[r²SCAN+rVV10] Te(SiMe3)2 adsorbed on α-cristobalite SiO2(101) with 4.9 single silanols per nm², coverage 0.61 per nm², intact (remark: this method missed its lab check): binding energy to the surface (negative if bound) = -0.86 eV
[ωB97M-V//r²SCAN+rVV10] Co(C5H7O2)2 on hydroxylated α-Al₂O₃(0001) with 15.3 bridging OH per nm², undissociated, 0.73 molecules/nm² (remark: not checked against measurements): binding energy to the surface (negative if bound) = -2.04 eV
[r²SCAN+rVV10] AlHMe2 adsorbed on Si(100)-(2×1), with one H on each dimer atom, coverage 0.85 per nm², intact (remark: not checked against measurements; counts from the monomer, though the vapour can be largely dimers; at best metastable, as a reacted form is lower in r2SCAN+rVV10): binding energy to the surface (negative if bound) = -0.69 eV
[vdW-DF2] acetic acid adsorbed on Ru(0001), with a quarter layer of O in hcp hollows (2×2), undissociated, 0.99 molecules/nm² (remark: not checked against measurements): binding energy to the surface (negative if bound) = -0.97 eV
[r²SCAN+rVV10] substrate-free MoS₂ monolayer with sulfur vacancies on 1/16 of its top-face S sites and adsorbed RuO₄, undissociated, 0.72 molecules/nm² (remark: not checked against measurements; at best metastable, as a reacted form is lower in r2SCAN+rVV10): binding energy to the surface (negative if bound) = -0.45 eV
[RPA@PBEsol//r²SCAN+rVV10] EtSH adsorbed on amorphous HfO2 with 6.7 OH per nm², coverage 0.84 per nm², intact (remark: not checked against measurements; one small patch, and a learned potential made the glass): binding energy to the surface (negative if bound) = -0.74 eV
[r²SCAN+rVV10] (benzene)(1,3-cyclohexadiene)ruthenium adsorbed on amorphous Si3N4 with 4.3 NH2 and 4.3 NH per nm², coverage 0.86 per nm², intact (remark: not checked against measurements; one small patch, and a learned potential made the glass; the surface is metastable, as it has a lower form): binding energy to the surface (negative if bound) = -0.91 eV
[rev-vdW-DF2] MoO₃(ads) on Mo(321) (remark: this method missed its lab check): ΔE_ads (negative for stable adsorption) = -7.38 eV, energy of formation from Mo(s), H₂O(g) and H₂(g) = -4.32 eV